Within r2SCAN+rVV10, polar orthorhombic (Pca21) ZrO2 with Ge on 6.25% of the cation sites and Sn on 6.25% of the cation sites (stress-free, one quasi-random Zr28Ge2Sn2O64 cell, uniform polarization reversal through the tetragonal structure) (remark: not checked against measurements) is found to have an energy of the reversed state relative to the start, with the dopants left in place of 8.2 meV per formula unit and a spontaneous polarization (half the charge switched along c) of 39.2 μC/cm².
Within PBEsol on HSE06 geometries, the lanthanum-yttrium pair (La_Al–Y_Al) in α-aluminum oxide (charge +1, spin 1/2, about C1 symmetry, nucleus: Y with 10 O at 2.02 to 3.06 Å, part of the defect, 2.51 Å from the atom with the most spin) (remark: the isotropic part lacks core polarization) is found to have an isotropic ⁸⁹Y hyperfine coupling a of 4.67 MHz and an axial ⁸⁹Y hyperfine coupling b (A∥ = a + 2b) of -0.59 MHz.
Within PBE0-D3(BJ) on r2SCAN+rVV10 geometries, the reaction Ta-N + H2 → Ta-H + H-N of one molecule with one Ta-N bond in non-crystalline Ta3N5 (local geometry of one site picked for low-energy transition and final states: 2.2 Å bond from the attacked Ta (6 N ligands) to the leaving N (bound to 3 Ta, angles to the bond 94° and 172°)) (remark: the same calculation in r2SCAN+rVV10 missed its lab check on reaction energies; a learned potential made the glass; other bonds change too; the search is unsure in glasses with a metal; the attacked bond doesn't fully break) is found to have a reaction energy (from the free gas and the empty glass, negative if favourable) of -0.61 eV.
Within LAK ΔSCF on r2SCAN geometries, an O atom (of a hydroxyl; neighbours Ga at 1.92 Å (which has 4 O), Ga at 1.95 Å (4 O); H at 0.974 Å; 0.97 Å from the defect) at an O vacancy holding two H (charge +2; as one H on metal and a hydroxyl; the missing O was bonded to 2 Ga and 1 Zn; nearest metals Ga at 1.9 Å, Ga at 1.9 Å, Ga at 3.5 Å, Zn at 3.8 Å and Ga at 3.8 Å) in amorphous Ga-Zn oxide (Ga:Zn = 1:1) (remark: a learned potential made the glass; includes a lasting rearrangement of the glass; without the cell's charged background, about 0.2 eV higher per unit of positive charge) is found to have a core-level O 1s binding-energy shift (relative to its element's mean in the defect-free film) of 2.01 eV.
Within rev-vdW-DF2//r2SCAN+rVV10, the reaction F* + BF2* → BF3 (ligand's removal by a reducing agent's fragment; following BF3 → BF2* + F*; the grafted B is bonded to three Ta of the surface) on bare Ta(110) (1.23 nm² cell) (remark: not checked against measurements) is found to have an activation barrier of 0.65 eV and a reverse barrier (from the adsorbed products) of 0.07 eV.
Within DFT-PBEsol, GB diffusion of Zn in the Σ5 (310)[001] symmetric tilt GB of fcc Rh (remark: the same calculation in r2SCAN missed its lab check) is found to have a segregation energy from its most stable site in bulk Rh (negative if bound) of -0.20 eV.
A palladium-on-zirconium substitution (Pd_Zr) in monoclinic zirconium dioxide (M_tot = 0 μ_B at q = -2, M_tot = 1 μ_B at q = -3) was studied in hybrid DFT (HSE06) (remark: the host also self-traps holes; such energies were too low in their lab check), where its vertical emission energy if radiative (hole capture at charge -3) equals 2.88 eV.
Within rev-vdW-DF2, Ta(cyclo[CCHCHCHCH])Cp adsorbed on N-terminated ε-TaN(10-11) (remark: this method missed its lab check; an adsorbate's ring lies on the surface, and has nearly left its metal) is found to have a formation energy (against Ta(s), CH4(g) and H2(g)) of 7.53 eV.
the Si_2O≡Si• dangling bond with added OH, near the HfSiO4/Si(001) interface (interface 1 (HfSiO4 on the upper Si(001) face), 0.7 Å into the Si) was studied in hybrid DFT (HSE06) (remark: one site in one model; the site was built around H, so may be tight; a lower structure may be missing; not checked against measurements), where its binding energy (positive if bound) relative to a free OH radical (charge 0 before and after) equals 4.91 eV, its binding energy (positive if bound) relative to a free OH radical (Fermi level at the VBM of Si) equals 4.55 eV, its binding energy (positive if bound) relative to a free OH radical (Fermi level at mid-gap of Si) equals 4.91 eV and its binding energy (positive if bound) relative to a free OH radical (Fermi level at the CBM of Si) equals 4.85 eV.
Within B3LYP-D4/C-PCM, the first transition state for breaking the Si-N bond between Si(OH)2F and NHSiH3 (SiN cluster model) by H3PO4 together with H3O⁺ in aqueous solution (3 further explicit waters, etchant at 1 mol/L, its parts already together, associative path; at this point: Si-O forms) is found to have a Si-N distance (bond to the leaving group) of 1.820 Å, a magnitude of the imaginary frequency of 32 cm-1, a Si-O distance (forming bond) of 2.416 Å and an angle between the forming bond and the bond to the leaving group of 76 degrees.
The reaction O-H* + AlMe3 → O-AlMe2* + CH4 (first ligand exchange) on GaN(0001), 3/4 OH- and 1/4 H2O-terminated at the surface Ga atoms (1.05 nm² surface cell) was studied in RPBE//r2SCAN+rVV10 (remark: not checked against measurements; other bonds change too; the polar slab has an unscreened field), where its adsorption energy before reaction (negative if bound) equals -0.17 eV.
A periodically ordered alloy containing 1 B_In per 8 In lattice sites in indium phosphide (InP) (F-43m) (electrically neutral F-43m cell of In7BP8, tensile test along [111], fully relaxed apart from the imposed strain) was studied in DFT (r2SCAN) (remark: the structure may change to another form before the highest stress), where its volume change (at 5.3% tensile strain) equals 3.4 %, its volume change (at 7.8% tensile strain) equals 5.2 %, its volume change (at 10.3% tensile strain) equals 7.0 %, its volume change (at 12.8% tensile strain) equals 9.0 %, its volume change (at 15.3% tensile strain) equals 10.9 % and its volume change (at 17.8% tensile strain) equals 12.9 %.
Within hybrid DFT (HSE06), the boron-germanium pair (B_C–Ge_Si) in 4H-silicon carbide (minimum-energy configuration at every charge state) (remark: the spin is unsure; not checked against measurements) is found to have a relaxation volume (charge +1, Fermi level at the valence band top) of 7.3 Å³, a relaxation volume (charge +1, Fermi level at the conduction band bottom) of 7.7 Å³, a slope of the formation energy with tensile biaxial strain in the (001) plane (charge +1, Fermi level at the valence band top) of -142 meV/%, a slope of the formation energy with tensile strain under uniaxial stress along [100] (charge +1, Fermi level at the valence band top, minimum over orientations) of -64 meV/% and a slope of the formation energy with tensile strain under uniaxial stress along [100] (charge +1, Fermi level at the valence band top, maximum over orientations) of -52 meV/%.
the gas-phase dissociation W(vtms)(CO)4⁺ (rearranged) → W(CO)4 + SiMe3(vinyl)⁺ (vtms: vinyltrimethylsilane) was studied in ωB97M-V//ωB97X-D3(BJ) (remark: not checked against measurements), where its dissociation energy at 0 K equals 4.19 eV.
Within ωB97M-V//r2SCAN+rVV10, the reaction C2H5* + H* → C2H6(g) (recombinative desorption) at two top atoms that face each other across a trough (Ga-C2H5 and As-H) on otherwise adsorbate-free GaAs(110) surface (1.35 nm² surface cell) (remark: not checked against measurements) is found to have a reaction energy (to the separated products) of -0.54 eV, a reaction energy (to the adsorbed products, before desorption) of -0.86 eV and a desorption energy of the gaseous product of 0.31 eV.
Within r2SCAN with HSE06 band edges, a silver-on-aluminum substitution (Ag_Al) in InAlP2 (P-4m2) (remark: a charge may not be stable) is found to have a highest stable charge of 1 e.